First-principles data

Task: estimate the HISS result for an O vacancy plus H close to the interface between orthorhombic-phase Hf₀.₅Zr₀.₅O₂(100) and amorphous SiO₂ (1.8 Å deep in the o-phase Hf₀.₅Zr₀.₅O₂, relative to interface 1) (remark: one site in one model; shallow levels aren't counted; the passivant doesn't stay bonded at the defect; a nearby site is lower; a lower state of another sort isn't counted; includes a wider rearrangement of the stack; its depth differs with its charge).
Answer: stable charge q for EF at the VBM of orthorhombic Hf₀.₅Zr₀.₅O₂ 3 e and q_stable at EF = E_CBM of orthorhombic Hf₀.₅Zr₀.₅O₂ -1 e

Task: estimate the ωB97M-V/SMD//B3LYP-D4 result for hydrolytic Si–N scission by the acid H₃O⁺(aq) in a Si(NH₂)₂(OH)-NHSiH₃ cluster representing silicon nitride (with 4 extra explicit water molecules and 1 M etchant, via an associative route) (remark: this method missed its lab check; probably overstates the barrier, as another protonated group would leave first; ωB97M-V's Si-N barriers are far below those from measured etch rates).
Answer: activation free energy at 25 °C (largest rise from the reactants or any earlier minimum) 64.3 kJ/mol and lg(k/s⁻¹) per bond from Eyring theory at 25 °C and c(etchant) = 1 mol/L 1.5

Q: What does r²SCAN on HSE06 geometries give for a fluorine–carbon defect pair (F_O–C_O) in baddeleyite (ZrO₂) (charge 0, spin 1/2, on the O site with 4 Zr at a mean 2.21 Å and the O site with 3 Zr at a mean 2.09 Å, about C1 symmetry, nucleus: Zr with 6 O at 2.08 to 2.26 Å and 1 C at 2.27 Å, 2.27 Å from the atom with the most spin) (remark: this charge is never the stable one; the isotropic part lacks core polarization; in a test radical the isotropic part was over 25% off the all-electron value)?
A: The anisotropic component (A∥ − A_iso)/2 of the ⁹¹Zr hyperfine tensor is -7.56 MHz.

Task: estimate the ωB97M-V/C-PCM//B3LYP-D4 result for HF₂⁻-mediated Si–O bond scission in aqueous Si(OH)₃-OSi(CH₃)₃ (a molecular model of a silylated oxide or low-dielectric-constant film) (with 3 extra explicit water molecules and 1 M etchant, via an associative route) (remark: this method missed its lab check; in ωB97M-V/SMD it lies below a neighboring minimum, so is no barrier from that side).
Answer: Gibbs free energy of TS2 (Si–O bond cleavage) relative to the separated reactants at 25 °C 45.1 kJ/mol

Q: What does DD-r²SCAN give for an iridium substitutional in Si (net magnetization 0 μB (q = +1), 1 μB (q = 0)) (remark: such values missed their lab check)?
A: The energy released on relaxing charge state +1 from the equilibrium geometry of charge state 0 to its own is 0.14 eV, the Huang–Rhys factor in charge state +1, starting from the geometry of charge state 0 is 8.4, the effective phonon frequency ħΩ for charge state +1 in the +1/0 configuration coordinate diagram is 16 meV, the energy released on relaxing charge state 0 from the equilibrium geometry of charge state +1 to its own is 0.14 eV, the Huang–Rhys factor in charge state 0, starting from the geometry of charge state +1 is 8.5 and the effective phonon frequency ħΩ for charge state 0 in the +1/0 configuration coordinate diagram is 17 meV.

Task: estimate the r²SCAN+rVV10 result for the reaction SiH4(g) + H* → SiH3* + H2(g) (exchange with a surface group; the molecule's Si atom gives one of its own H atoms to the leaving group, and takes the surface's) at a surface Si atom on H-saturated 3C-SiC(001) (2×1) surface (lateral cell area of 1.52 nm²) (remark: not checked against measurements).
Answer: pre-reaction adsorption energy, negative when bound -0.17 eV, net reaction energy including product desorption, from separated reactants to separated products 0.10 eV, E(adsorbed products) − E(separated reactants), before desorption 0.09 eV and product desorption energy 0.01 eV

Task: estimate the HSE06 on r²SCAN+rVV10 geometries result for wurtzite ZnO with Al on 4.17% of the cation sites and compensating vacancies on 2.08% of the cation sites (stress-free, one quasi-random Zn45Al2O48 cell, uniform polarization reversal through the layered hexagonal structure) (remark: not checked against measurements).
Answer: ferroelectric switching barrier 115.6 meV per formula unit

Q: What does r²SCAN+rVV10//rev-vdW-DF2 give for the volatilization of 2 formula units of crystalline ZnBr₂ as one Zn₂Br₄ molecule (framework phase, space-group symmetry I41/acd, 16 f.u. in the primitive cell) (remark: the same calculation in rev-vdW-DF2 missed its lab check on differences between like compounds)?
A: The vibrationless sublimation energy Δ_subE at 0 K is 204.0 kJ/mol and the latent heat of sublimation at 298 K is 199.1 kJ/mol.

Q: What does PBEsol give for the band of the C-H stretch of CH bonded to two C and Mo (2 modes per cell) at the reacting site after the step C5H5* → C5H4* + H* (earlier: Cp is adsorbed alone) on Mo(110) (clean) (A_cell = 1.1 nm²) (remark: such values missed their lab check in r2SCAN+rVV10; the product may have lower forms)?
A: The intensity-weighted band center in the harmonic approximation is 3114 cm^-1.

Q: What does TASK give for H interstitial near the m-ZrO₂(001)/a-SiO₂ interface (0.7 Å from interface 1 in a-SiO₂, bonded to 1 O for q = +1 and to 1 Si for q = -1) (remark: one site in one model; one charge is only metastable; its depth differs with its charge; the same calculation in HSE06 missed its lab check)?
A: The E(+1/0) − Ev, m-ZrO₂ is 5.66 eV.

Task: estimate the r²SCAN on r²SCAN+rVV10 geometries result for a C atom (in C2H5; bonded to 2 H and C, and to Al of the surface) of the adsorbed product of the step ZnEt2 → ZnEt* + Et* on bare AlN(10-10) (coverage 1.08 per nm²) (remark: the product may have lower forms).
Answer: Bader charge on C in the ground state -0.63 e, Bader charge of C with the core hole (hole charge included) -1.29 e and ΔN_Bader of the adsorbate (core-hole state minus ground state, overestimates charge transfer) 0.20

Q: What does HISS give for hydrogen interstitial (H_i) in a-In-Mg-Zn-O with In:Mg:Zn = 3:1:2 (site mean) (remark: a learned potential made the glass; not checked against measurements)?
A: The conduction band minimum minus the (+1/-1) transition level (hydride centers only at charge -1) is -0.67 eV.

Task: estimate the G0W0@ωB97X-D3(BJ)//ωB97X-D3(BJ) result for gaseous FeI (name: iron monoiodide) (remark: not checked against measurements; a ground state's spin is unsure).
Answer: binding energy of occupied level 1, counted from the highest, with levels of like energy grouped 7.8 eV, binding energy of occupied level 2, counted from the highest, with levels of like energy grouped 9.7 eV, binding energy of occupied level 3, counted from the highest, with levels of like energy grouped 10.4 eV, binding energy of occupied level 4, counted from the highest, with levels of like energy grouped 11.0 eV, binding energy of occupied level 5, counted from the highest, with levels of like energy grouped 11.3 eV and binding energy of occupied level 6, counted from the highest, with levels of like energy grouped 13.4 eV

Q: What does B3LYP-D4/C-PCM give for the second reaction intermediate for Si–N bond cleavage by H₃PO₄ in the silicon nitride cluster model Si(NHSiH₃)(NH₂)₂-NH₂ in aqueous solution (3 further explicit waters, etchant at 1 mol/L, associative path; at this point: adduct)?
A: The silicon–nitrogen separation along the bond to the leaving group is 1.756 Å and the d(Si–O) of the new bond is 1.879 Å.

Task: estimate the rev-vdW-DF2 result for a 6-atom Ni cluster on bare wurtzite ZnO(10-10) (lowest form found, unreacted with the surface) (remark: the same calculation in r2SCAN+rVV10 missed its lab check; the program warned about an electronic state).
Answer: per-atom atomisation energy of the adsorbed cluster into gas-phase atoms, leaving the clean slab 3.50 eV

Task: estimate the ωB97X-D3(BJ) result for the gas-phase oxidative addition CuCp + HCl → CuHCpCl (remark: a species has a lower, rearranged form; the path may end in a higher isomer of the product; a species is a high-lying triplet, not what would really form).
Answer: S(products) − S(reactants) at 298 K and 1 bar -91.0 J/(mol K) and zero-point vibrational energy contribution to the heat of reaction -1.9 kJ/mol

Q: What does r²SCAN give for an In atom (with a share of the trapped electrons; neighbours O at 2.17, 2.18, 2.20 and 2.26 Å; H at 2.12 Å; nearest metal In at 2.69 Å; 1.79 Å from the defect) at an O vacancy holding one H (charge -1; as H on metal; the missing O was bonded to 4 In; nearest metals In at 1.8 Å, In at 2.1 Å, In at 2.5 Å, In at 2.5 Å and Ga at 3.4 Å) in amorphous multicomponent oxide with In, Ga and Zn cations in a mole ratio of 4:1:1 (remark: a learned potential made the glass; it may ionize in a larger cell; metals trap two of the electrons, and in HSE06 such forms are almost never as stable as charge +1)?
A: The additional s electron count in the atom's sphere compared with its defect-free value is 0.09.

Q: What does LAK on r²SCAN geometries give for a Ga atom (bonded to 5 O; 3.63 Å from the defect) at an O vacancy holding one H (charge -1; as H on metal; the missing O was bonded to 2 In and 1 Ga; nearest metals Ga at 1.6 Å, In at 1.9 Å, In at 2.4 Å, In at 3.1 Å and Ga at 3.1 Å) in amorphous In-Ga oxide (In:Ga = 2:1) (remark: such values missed their lab check; a learned potential made the glass; metals trap two of the electrons, and in HSE06 such forms are almost never as stable as charge +1; the sign means little, as η is near 1)?
A: The NQCC C_Q for Ga-71 is 21.8 MHz.

Task: estimate the harmonic transition-state theory on optB88-vdW//rev-vdW-DF2 result for the reaction Al(N(CH3)2)3* → Al(N(CH3)2)2* + N(CH3)2* on Al-terminated θ-CuAl2(001) precovered with 6.6 I per nm² (lateral cell area: 1.83 nm²) (remark: the same calculation in rev-vdW-DF2 missed its lab check on clean surfaces' barriers; the surface itself rearranges; only an estimate, as no saddle converged; may be too fast, as any rise to the separated fragments isn't counted; further bonds break past the saddle).
Answer: 200 °C forward rate constant, log10(k/s⁻¹) -28.1, 300 °C forward rate constant, log10(k/s⁻¹) -20.8, 400 °C forward rate constant, log10(k/s⁻¹) -15.6 and log10 of the reactive sticking coefficient at 300 °C, neglecting site blocking by the layer -29.7

Task: estimate the r²SCAN result for Cl on S's site next to Re on Mo's site in 2H-MoS2 (space group P63/mmc) (2H polytype, at the measured lattice, charge 0, atom: Mo with 5 S at 2.39 to 2.41 Å and 1 Cl at 2.49 Å, 2.5 Å from the defect).
Answer: ground-state Bader charge of Mo 1.26 e and change in Mo Bader charge relative to the perfect crystal 0.02 e

Task: estimate the rev-vdW-DF2 result for N2 adsorbed on Ru(0001) precovered with 2.9 PF3 per nm² (1.02 nm² cell) (remark: this method missed its lab check on clean surfaces).
Answer: adsorption energy, with more negative values meaning stronger binding -0.77 eV and change in adsorption energy relative to the clean surface (positive = weaker binding) -0.03 eV

Q: What does r²SCAN+rVV10 give for the reaction Si-O + H2S → Si-SH + H-O of one molecule with one Si-O bond in silicon oxycarbide (amorphous, 9 at% C, 0 at% H, model formula Si₄₂C₁₀O₆₄) (mean of representative bonds, n = 3) (remark: this method missed its lab check on reaction energies; the glass is a bond-switching model)?
A: The E(product) − E(empty glass) − E(free molecule) is 1.54 eV.

Q: What does LAK on r²SCAN geometries give for an O atom (bonded to 2 Ga and 1 Zn at 1.82 to 2.01 Å) in amorphous multicomponent oxide with In, Ga and Zn cations in a mole ratio of 2:1:2 (quenched, defect-free, sample ID 5) (remark: such values missed their lab check; a learned potential made the glass)?
A: The ¹⁷O quadrupole coupling constant (C_Q) is 5.25 MHz.

Task: estimate the r²SCAN result for an O atom (bonded to 3 In and 1 Zn; to 3 In and 2 Zn without the defect; 2.86 Å from the defect) at an O vacancy holding one H (charge -1; as H on metal; the missing O was bonded to 3 In and 2 Zn; nearest metals In at 1.8 Å, Zn at 2.1 Å, In at 2.3 Å, In at 2.8 Å and Zn at 2.9 Å) in amorphous In-Zn-O with In:Zn = 1:2 (remark: such values missed their lab check; a learned potential made the glass; it may ionize in a larger cell; metals trap two of the electrons, and in HSE06 such forms are almost never as stable as charge +1).
Answer: ¹⁷O quadrupole coupling constant (C_Q) 1.76 MHz and electric-field-gradient (EFG) asymmetry η 0.29

Q: What does HSE06 give for a zirconium–germanium defect pair (Zr_Y–Ge_Y) in cubic Y₂O₃ (charge +1, spin 1/2, on the Y site with 6 O at a mean 2.28 Å and the Y site with 6 O at a mean 2.28 Å, about C1 symmetry, nucleus: O with 1 Zr at 2.00 Å and 2 Y at 2.21 to 2.30 Å, 3.04 Å from the atom with the most spin) (remark: this charge is never the stable one)?
A: The isotropic ¹⁷O HFCC is -29.8 MHz, the axial component of the ¹⁷O hyperfine tensor, (A∥ − A_iso)/2 is -5.83 MHz, the site spin magnetisation (Voronoi-cell integration) is 0.053 electrons, the s-projected spin magnetization within the atom's PAW sphere is 0.004 electrons and the site-projected net spin of p character (PAW sphere) is 0.028 electrons.

Task: estimate the r²SCAN on HSE06 geometries result for a niobium substitutional on magnesium in MgO (charge 0, spin 3/2, about Oh symmetry, nucleus: Nb with 6 O at 2.21 Å, part of the defect and with the most spin) (remark: transition-metal guests' couplings missed their lab check; much of the isotropic part may be the PAW potential's error; the PAW potential put a test molecule's isotropic part far off; the orbital term is left out, and may be large; in a test radical the isotropic part was over 25% off the all-electron value).
Answer: ⁹³Nb isotropic hyperfine coupling constant -247 MHz

Task: estimate the RPBE//rev-vdW-DF2 result for cyclo[C(CH₃)(SiH₂)CHCHCHCH]/HfSi(210) (Si termination, b < c < a) (remark: the same calculation in rev-vdW-DF2 missed its lab check).
Answer: ΔEf (vs. CH₄(g), SiH₄(g), H₂(g)) 7.43 eV

Q: What does CCSD(T)//ωB97X-D3(BJ) give for electron-impact ion-pair formation from gas-phase NbF₅(NH₃) giving NbF₄(NH₃)⁺ and F⁻ (remark: not checked against measurements)?
A: The thermodynamic threshold energy at 0 K is 9.32 eV.

Q: What does LDA give for antipolar Pbca-Hf₀.₅Zr₀.₅O₂ with 18.8% of the host cations replaced by holmium and 4.69% of the oxygen sites left vacant to compensate (stress-free, Hf₁₃Zr₁₃Ho₆O₆₁ SQS supercell, one configuration) (remark: not checked against measurements; the polar phase is strongly distorted; a more distorted form of the stress-free polar phase is lower; the antipolar phase is strongly distorted; a more distorted form of the stress-free antipolar phase is lower)?
A: The total energy relative to the ferroelectric orthorhombic phase (Pca21) is -18.8 meV per formula unit.

Task: estimate the HSE06+D3(BJ)//r²SCAN+rVV10 result for a 6-atom cobalt cluster on the bare (110) surface of rutile TiO₂ (lowest-energy structure found, unreacted with the surface) (remark: the same calculation in r2SCAN+rVV10 missed its lab check; an atom lies within the surface; includes the cost of raising sunken adatoms to the surface; another search's cluster is lower in this method; the program warned about an electronic state; depends on the slab's thickness).
Answer: island binding energy per atom with respect to well-separated adatoms (> 0 if bound) 0.37 eV

Task: estimate the r²SCAN+rVV10 on rescaled rev-vdW-DF2 geometries result for O at a subsurface interstitial site of W(100) (1.2 O nm⁻², minimum-energy subsurface site no deeper than 2.15 Å) (remark: the same calculation in rev-vdW-DF2 missed its lab check on pure metals).
Answer: absorption energy (μ_O = E(H₂O) − E(H₂), gas-phase references, exothermic negative) 2.48 eV and E_rel with respect to O_ads 4.34 eV

Task: estimate the r²SCAN molecular dynamics result for one impact of a neutral 35 eV Ar atom on reconstructed amorphous SiO₂ with F (incident along the normal, aimed at a point 0.1 Å from the highest atom, which is F, on a line that passes 0.10 Å from F 0.8 Å above the top and 1.02 Å from Si 0.4 Å below the top, slab at 0 K, depths below the host's highest atom, negative above it) (remark: the total energy wasn't well conserved; one trajectory, not a mean; a learned potential made the glass).
Answer: ΔE_pot(t = 55.7 fs) 11.84 eV, ΔE_pot(t = 81.7 fs) 12.33 eV, ΔE_pot(t = 230.4 fs) 13.83 eV, ΔE_pot(t = 402.4 fs) 11.35 eV, ΔE_pot(t = 588.4 fs) 8.35 eV and ΔE_pot(t = 831.4 fs) 6.67 eV